When a (110) slab of Zr2PdAl (P4/mmm, tetragonal) (6.4 Å thick layer) is calculated with r²SCAN, the density of states within about 0.2 eV of the Fermi level is 0.739 states/eV per atom.
We ran MS-PBEl on a (110) slab of BaYAg2 (P4/mmm, tetragonal) (10.6 Å thick layer) and found that its density of states within about 0.2 eV of the Fermi level is 0.952 states/eV per atom.
When MgYPd (P-62m) is calculated with GAM, the density of states within about 0.2 eV of the Fermi level is 0.826 states/eV per atom.
When the (11-20) surface of Co4Pt2Cu (R-3m) (6.5 Å film) is calculated with optB88-vdW, the density of states within about 0.2 eV of the Fermi level is 1.107 states/eV per atom, the spin polarisation near the Fermi level is -64.19 % and the largest spin moment on one atom is 1.911 μB.
When a (0001) slab of Cu6Al (R-3m, rhombohedral) (14.3 Å thick layer) is calculated with GGA-PBEsol, the density of states within about 0.2 eV of the Fermi level is 0.344 states/eV per atom.
When Hf4Ru3Ir (I4/mmm, tetragonal) is calculated with r²SCAN, the density of states within about 0.2 eV of the Fermi level is 0.505 states/eV per atom.
When a (001) slab of LaScIn (P4/nmm, tetragonal) (7.8 Å thick layer) is calculated with r²SCAN (remark: doubtful), the density of states within about 0.2 eV of the Fermi level is 1.254 states/eV per atom.
We ran HSE on the (11-20) surface of LaRhGe (P63/mmc) (6.4 Å film) and found that its density of states within about 0.2 eV of the Fermi level is 0.801 states/eV per atom.
When the (010) surface of Cu2AsSe2S (Cmc21) (7.3 Å film) is calculated with LDA, the density of states within about 0.2 eV of the Fermi level is 0.614 states/eV per atom.
We ran mBEEF on a (100) slab of Au4AgSn (C2/m, monoclinic) (9.6 Å thick layer) (remark: doubtful) and found that its density of states within about 0.2 eV of the Fermi level is 0.292 states/eV per atom.
We ran GGA-PBEsol on a (10-10) slab of CoIn8 (P-62m, hexagonal) (20.2 Å thick layer) and found that its density of states within about 0.2 eV of the Fermi level is 0.528 states/eV per atom.
We ran r²SCAN on a (110) slab of Co2GaGe (Fm-3m, cubic) (4.0 Å thick layer) and found that its density of states within about 0.2 eV of the Fermi level is 0.555 states/eV per atom and its spin polarisation near the Fermi level is -48.97 %.
We ran v2-sregTM on Mn2Ge (I4/mmm, tetragonal) and found that its density of states within about 0.2 eV of the Fermi level is 0.945 states/eV per atom, its spin polarisation near the Fermi level is 36.70 % and its largest spin moment on one atom is 2.607 μB.
When Mo2GaB (P6_3/mmc, hexagonal) is calculated with vdW-DF3-opt2, the density of states within about 0.2 eV of the Fermi level is 0.520 states/eV per atom.
When a (110) slab of CaRu2Ga3 (Cmcm, orthorhombic) (12.1 Å thick layer) is calculated with HSE, the density of states within about 0.2 eV of the Fermi level is 0.405 states/eV per atom.
When a (010) slab of ZrTiMo2C4 (C2/m, monoclinic) (4.6 Å thick layer) is calculated with r²SCAN, the density of states within about 0.2 eV of the Fermi level is 0.411 states/eV per atom.
We ran r²SCAN on CeCuAl (P-62m, hexagonal) and found that its density of states within about 0.2 eV of the Fermi level is 0.962 states/eV per atom, its spin polarisation near the Fermi level is 56.87 % and its largest spin moment on one atom is 0.893 μB.
We ran LDA on Ti4AuZnC2 (P-6m2, hexagonal) and found that its density of states within about 0.2 eV of the Fermi level is 0.748 states/eV per atom.
We ran HISS on a (001) slab of ScNi2Ge3 (I4/mmm, tetragonal) (11.9 Å thick layer) and found that its density of states within about 0.2 eV of the Fermi level is 0.449 states/eV per atom.
When Pd3AgTe (P2_1/m, monoclinic) is calculated with r²SCAN, the density of states within about 0.2 eV of the Fermi level is 0.352 states/eV per atom.
When the (111) surface of Co3Ni (Pm-3m) (8.0 Å film) is calculated with GGA-PBEsol, the density of states within about 0.2 eV of the Fermi level is 1.065 states/eV per atom and the largest spin moment on one atom is 1.767 μB.
We ran r²SCAN+D3(BJ) on a (100) slab of Mg2Ga2Al3 (C2/m, monoclinic) (14.2 Å thick layer) and found that its density of states within about 0.2 eV of the Fermi level is 0.337 states/eV per atom.
When a (11-20)-oriented slab of YNi2Ga (~12 Å thick, indexed on the ordered crystal's axes) is calculated with r²SCAN, the density of states within about 0.2 eV of the Fermi level is 0.680 states/eV per atom.
We ran r²SCAN on the (110) surface of NiCu2Zn3 (P4/mmm) (3.7 Å film) (remark: doubtful) and found that its density of states within about 0.2 eV of the Fermi level is 0.438 states/eV per atom.
When ZrAlMoN3 (I4mm, tetragonal) is calculated with GGA-PBEsol, the density of states within about 0.2 eV of the Fermi level is 0.416 states/eV per atom.
When a (101)-oriented slab of Mn2Co4Ga2C (thickness ≈ 8 Å, indices referred to the ordered cell, Ni substituted for the outermost Co) is calculated with r²SCAN, the density of states within about 0.2 eV of the Fermi level is 0.430 states/eV per atom, the spin polarisation near the Fermi level is 3.76 % and the largest spin moment on one atom is 3.462 μB.
When a (100) slab of ScRhPtIn (I-4m2, tetragonal) (6.4 Å thick layer) is calculated with r²SCAN+D3(BJ)-ATM, the density of states within about 0.2 eV of the Fermi level is 0.516 states/eV per atom.
We ran r²SCAN+D3(BJ) on a sheet of Mo4ReS9Te (Cm) (2 layers) and found that its density of states within about 0.2 eV of the Fermi level is 0.318 states/eV per atom, its spin polarisation near the Fermi level is 8.87 % and its largest spin moment on one atom is 0.451 μB.
When a (110) slab of MnRuNiAl (F-43m, cubic) (8.2 Å thick layer) is calculated with GGA-PBEsol, the density of states within about 0.2 eV of the Fermi level is 0.965 states/eV per atom, the spin polarisation near the Fermi level is 28.91 % and the largest spin moment on one atom is 3.341 μB.
When a (11-20) slab of BaRhCu2 (R3m, rhombohedral) (8.6 Å thick layer) is calculated with GGA-PBEsol, the density of states within about 0.2 eV of the Fermi level is 0.536 states/eV per atom.
When the (100) surface of Y2IrSi2 (P4/mbm) (6.4 Å film) is calculated with optB88-vdW, the density of states within about 0.2 eV of the Fermi level is 0.841 states/eV per atom.
When Co3PdNi2 (P4/mmm) is calculated with r²SCAN, the density of states within about 0.2 eV of the Fermi level is 0.748 states/eV per atom, the spin polarisation near the Fermi level is -61.66 % and the largest spin moment on one atom is 2.065 μB.